Calculated properties

formula & system & functional & remark & result \\
\hline
HF-induced Si–H bond breaking in the silicon model cluster SiH(SiH$_{3}$)$_{2}$–H in water & no additional explicit H2O molecules, 1 mol/L etchant, direct route without an adduct & r²SCAN-D4/SMD//B3LYP-D4 & this method missed its lab check; the change with temperature is unreliable & base-10 logarithm of the per-bond Eyring rate in s⁻¹ at 80 °C and an etchant concentration of 1 mol L⁻¹ -11.3 \\
wet-etch step in which OH⁻ cleaves the Si-O bond of Si(OSiH$_{3}$)$_{2}$(OH)-OH, a cluster representing SiO$_{2}$, in aqueous solution & 3 extra explicit H2O, [etchant] = 1 M, associative pathway & LC-ωPBE-D3(BJ)/SMD//B3LYP-D4 & this method missed its lab check; the change with temperature is unreliable & base-10 logarithm of the per-bond Eyring rate in s⁻¹ at 80 °C and an etchant concentration of 1 mol L⁻¹ 3.5 \\
hydrolysis of the silicon-oxygen (Si-O) bond of the SiO$_{2}$ model cluster SiF$_{3}$-OSiH$_{3}$ in water, promoted by ethanoic acid & 3 extra explicit H2O, [etchant] = 1 M, associative pathway & ωB97M-V/C-PCM//B3LYP-D4 & this method missed its lab check; the change with temperature is unreliable & base-10 logarithm of the per-bond Eyring rate in s⁻¹ at 80 °C and an etchant concentration of 1 mol L⁻¹ 5.7 \\
the aqueous cleavage of the Si-N bond of SiF3-NHSiF3 (a cluster model of silicon nitride) by F⁻ & 3 further explicit waters, etchant at 1 mol/L, associative path & LC-ωPBE-D3(BJ)/SMD//B3LYP-D4 & this method missed its lab check; the change with temperature is unreliable; ωB97M-V's Si-N barriers are far below those from measured etch rates & base-10 logarithm of the per-bond Eyring rate in s⁻¹ at 80 °C and an etchant concentration of 1 mol L⁻¹ 4.6 \\
the aqueous cleavage of the In-O bond of InCl2(H2O)-OIn(OH)2(H2O) (a cluster model of In2O3) by F⁻ & 3 further explicit waters, etchant at 1 mol/L, a path on which the metal first binds the new group & r²SCAN-D4/SMD//B3LYP-D4 & this method missed its lab check; the change with temperature is unreliable; the metal has fewer neighbors than in many solids, so may react far more easily than its film; the metal may hold too few waters; ωB97M-V's barriers on metals are below measured ones; forms with a further bridge, which can be much lower, were left out & base-10 logarithm of the per-bond Eyring rate in s⁻¹ at 80 °C and an etchant concentration of 1 mol L⁻¹ 6.8 \\
reaction in which two HF molecules split the Si–C bond of Si(OH)F$_{2}$–CH$_{3}$ (a cluster model of a low-dielectric-constant organosilicate) in water & 3 additional explicit water molecules, 1 M preassociated etchant, associative pathway & r²SCAN-D4/SMD//B3LYP-D4 & this method missed its lab check; the change with temperature is unreliable; B3LYP-D4 and ωB97M-V disagree, so the saddle may be misplaced & common logarithm of the transition-state theory (TST) rate per bond per second with 1 molar pre-associated etchant at 80 °C -7.3 \\
oxidation of the Ga–P bond in the GaP cluster model Ga(OH)$_{2}$(H$_{2}$O)-PH$_{2}$ by H$_{2}$O$_{2}$ in aqueous solution & 1 M etchant, +6 explicit H2O, multi-step oxidation & r²SCAN-D4/SMD//B3LYP-D4 & this method missed its lab check; the change with temperature is unreliable; the metal has fewer neighbors than in many solids, so may react far more easily than its film; the metal may hold too few waters; ωB97M-V's barriers on metals are below measured ones & base-10 logarithm of the per-bond Eyring rate in s⁻¹ at 80 °C and an etchant concentration of 1 mol L⁻¹ 4.3 \\
the aqueous cleavage of the Zr-O bond of Zr(OH)3-OZr(OH)3 (a cluster model of ZrO2) by acid hydrolysis with H3O⁺ & 1 further explicit water, etchant at 1 mol/L, hydrolysis & ωB97M-V/C-PCM//B3LYP-D4 & this method missed its lab check; the change with temperature is unreliable; a structure keeps a stray imaginary mode; the metal has fewer neighbors than in many solids, so may react far more easily than its film; the metal may hold too few waters; with so few waters the barrier may be far off; ωB97M-V's barriers on metals are below measured ones; forms with a further bridge, which can be much lower, were left out & base-10 logarithm of the per-bond Eyring rate in s⁻¹ at 80 °C and an etchant concentration of 1 mol L⁻¹ 1.7; base-10 logarithm of the per-bond Eyring rate in s⁻¹ at 160 °C and an etchant concentration of 1 mol L⁻¹ 3.7 \\
Si-Si bond cleavage in SiH(SiH$_{3}$)$_{2}$-SiH$_{3}$ (a cluster model of silicon) by HF in aqueous solution & no additional explicit H2O molecules, 1 mol/L etchant, direct route without an adduct & PBE0-D3(BJ)/SMD//B3LYP-D4 & this method missed its lab check; the change with temperature is unreliable & base-10 logarithm of the per-bond Eyring rate in s⁻¹ at 80 °C and an etchant concentration of 1 mol L⁻¹ -16.1 \\
aqueous cleavage of the Si-Si bond of Si(OH)3-SiH2BH3⁻ (a cluster model of boron-doped silicon) by water & model with 3 extra explicit waters, reacting associatively in pure water & LC-ωPBE-D3(BJ)/SMD//B3LYP-D4 & this method missed its lab check; the change with temperature is unreliable & log10 of the pseudo-first-order Eyring rate constant per bond in s⁻¹ at 80 °C in pure water -14.2; log10 of the pseudo-first-order Eyring rate constant per bond in s⁻¹ at 160 °C in pure water -11.0 \\
Ge–Si bond cleavage in Ge(SiH$_{3}$)(OH)F-SiH$_{3}$ (a cluster model of SiGe) by OH⁻ in aqueous solution & 3 extra explicit H2O, [etchant] = 1 M, associative pathway & ωB97M-V/C-PCM//B3LYP-D4 & this method missed its lab check; the change with temperature is unreliable; ωB97M-V's barriers for Ge and SiGe are far above those from measured etch rates & base-10 logarithm of the per-bond Eyring rate in s⁻¹ at 80 °C and an etchant concentration of 1 mol L⁻¹ 0.0 \\
the aqueous cleavage of the Ga-P bond of Ga(OH)2(H2O)-PH2 (a cluster model of GaP) by H3PO4 & 1 further explicit water, etchant at 1 mol/L, a path on which the metal first binds the new group & PBE0-D3(BJ)/SMD//B3LYP-D4 & this method missed its lab check; the change with temperature is unreliable; the metal has fewer neighbors than in many solids, so may react far more easily than its film; the metal may hold too few waters; ωB97M-V's barriers on metals are below measured ones & base-10 logarithm of the per-bond Eyring rate in s⁻¹ at 80 °C and an etchant concentration of 1 mol L⁻¹ 5.4; base-10 logarithm of the per-bond Eyring rate in s⁻¹ at 160 °C and an etchant concentration of 1 mol L⁻¹ 6.9 \\
the aqueous cleavage of the Si-H bond of Si(SiH3)(OH)2-H (a cluster model of silicon) by water (helped by NH3) & 3 further explicit waters, etchant at 1 mol/L, associative path & PBE0-D3(BJ)/SMD//B3LYP-D4 & this method missed its lab check; the change with temperature is unreliable & base-10 logarithm of the per-bond Eyring rate in s⁻¹ at 80 °C and an etchant concentration of 1 mol L⁻¹ 2.7 \\
Si-Si bond breaking in SiF$_{2}$-Si by H2O with NH$_{3}$ assistance, edge site, ten-atom Si cage with H termination, (100)-face cluster model, aqueous & 3 extra explicit H2O, [etchant] = 1 M, associative pathway & LC-ωPBE-D3(BJ)/SMD//B3LYP-D4 & this method missed its lab check; the change with temperature is unreliable & base-10 logarithm of the per-bond Eyring rate in s⁻¹ at 80 °C and an etchant concentration of 1 mol L⁻¹ 5.5 \\
the aqueous cleavage of the Ga-O bond of Ga(OH)2(H2O)-OZn(OH)(H2O)2 (a cluster model of an oxide of In, Ga, Zn or Sn, such as IGZO or ITO) by HF with H3O⁺ & 3 further explicit waters, etchant at 1 mol/L, its parts already together, a path on which the metal first binds the new group & PBE0-D3(BJ)/SMD//B3LYP-D4 & this method missed its lab check; the change with temperature is unreliable; the metal has fewer neighbors than in many solids, so may react far more easily than its film; the metal may hold too few waters; ωB97M-V's barriers on metals are below measured ones; forms with a further bridge, which can be much lower, were left out & common logarithm of the transition-state theory (TST) rate per bond per second with 1 molar pre-associated etchant at 80 °C 5.7 \\
the aqueous oxidation of the Si-Si bond of SiH2(SiH3)-SiH3 (a cluster model of silicon) by H2O2 & 1 further explicit water, etchant at 1 mol/L, multistep oxidation & PBE0-D3(BJ)/SMD//B3LYP-D4 & this method missed its lab check; the change with temperature is unreliable & base-10 logarithm of the per-bond Eyring rate in s⁻¹ at 80 °C and an etchant concentration of 1 mol L⁻¹ -9.1 \\
Si-C bond of SiF$_{3}$-C$_{2}$H$_{5}$ cleaved by water in aqueous solution (a cluster model of an as-made or plasma-treated low-k film) & model with 3 extra explicit waters, reacting associatively in pure water & r²SCAN-D4/SMD//B3LYP-D4 & this method missed its lab check; the change with temperature is unreliable & log10 of the pseudo-first-order Eyring rate constant per bond in s⁻¹ at 80 °C in pure water -7.6; log10 of the pseudo-first-order Eyring rate constant per bond in s⁻¹ at 160 °C in pure water -5.3 \\
aqueous cleavage of the Si-O bond of SiF2-O in the ring SiF2O(SiH2O) (a cluster model of strained SiO2) by F⁻ & 3 extra explicit H2O, [etchant] = 1 M, associative pathway & DLPNO-CCSD(T)/CBS//B3LYP-D4 plus ωB97M-V/SMD solvation & this method missed its lab check; the change with temperature is unreliable; rough, as its top isn't a saddle & base-10 logarithm of the per-bond Eyring rate in s⁻¹ at 80 °C and an etchant concentration of 1 mol L⁻¹ 6.0 \\
Ge–O bond cleavage in Ge(OH)$_{3}$-OGe(OH)$_{3}$ (a cluster model of GeO$_{2}$) by F⁻ in aqueous solution & 2 extra explicit H2O, [etchant] = 1 M, associative pathway & ωB97M-V/C-PCM//B3LYP-D4 & this method missed its lab check; the change with temperature is unreliable & base-10 logarithm of the per-bond Eyring rate in s⁻¹ at 80 °C and an etchant concentration of 1 mol L⁻¹ 4.2 \\
the aqueous cleavage of the Si-O bond of SiF2-O in the ring SiF2O(SiH2O) (a cluster model of strained SiO2) by water (helped by H3PO4) & 3 further explicit waters, etchant at 1 mol/L, associative path & PBE0-D3(BJ)/SMD//B3LYP-D4 & this method missed its lab check; the change with temperature is unreliable; rough, as its top isn't a saddle & base-10 logarithm of the per-bond Eyring rate in s⁻¹ at 80 °C and an etchant concentration of 1 mol L⁻¹ 7.6; base-10 logarithm of the per-bond Eyring rate in s⁻¹ at 160 °C and an etchant concentration of 1 mol L⁻¹ 6.9 \\
aqueous-phase scission of the silicon–germanium bond in SiH$_{2}$(GeH$_{3}$)-GeH$_{3}$ (a molecular model for SiGe) by HF & no additional explicit H2O molecules, 1 mol/L etchant, direct route without an adduct & DLPNO-CCSD(T)/CBS//B3LYP-D4 plus ωB97M-V/SMD solvation & this method missed its lab check; the change with temperature is unreliable; ωB97M-V's barriers for Ge and SiGe are far above those from measured etch rates & base-10 logarithm of the per-bond Eyring rate in s⁻¹ at 80 °C and an etchant concentration of 1 mol L⁻¹ -17.9 \\
aqueous cleavage of the Si-O bond of Si(NH2)(OH)2-OSiH3 (a cluster model of silicon oxynitride) by HO2⁻ (keeping its O-O bond) & 3 extra explicit H2O, [etchant] = 1 M, associative pathway & r²SCAN-D4/SMD//B3LYP-D4 & this method missed its lab check; the change with temperature is unreliable & base-10 logarithm of the per-bond Eyring rate in s⁻¹ at 80 °C and an etchant concentration of 1 mol L⁻¹ 6.2 \\
reaction in which H$_{3}$PO$_{4}$ cleaves the Sn–N bond of SnF$_{3}$-NHSn(OH)$_{3}$, a model fragment of an oxidised tin nitride surface, in an aqueous medium & 3 additional explicit water molecules, 1 M etchant, pathway in which the metal first binds the incoming group & PBE0-D3(BJ)/SMD//B3LYP-D4 & this method missed its lab check; the change with temperature is unreliable; the metal has fewer neighbors than in many solids, so may react far more easily than its film; the metal may hold too few waters; ωB97M-V's barriers on metals are below measured ones; forms with a further bridge, which can be much lower, were left out & base-10 logarithm of the per-bond Eyring rate in s⁻¹ at 80 °C and an etchant concentration of 1 mol L⁻¹ -2.0; base-10 logarithm of the per-bond Eyring rate in s⁻¹ at 160 °C and an etchant concentration of 1 mol L⁻¹ 0.7 \\
the aqueous oxidation of the Si-Si bond of Si(OH)3-Si(GeH3)3 (a cluster model of SiGe) by H2O2 & 3 further explicit waters, etchant at 1 mol/L, multistep oxidation & r²SCAN-D4/SMD//B3LYP-D4 & this method missed its lab check; the change with temperature is unreliable & base-10 logarithm of the per-bond Eyring rate in s⁻¹ at 80 °C and an etchant concentration of 1 mol L⁻¹ 3.1 \\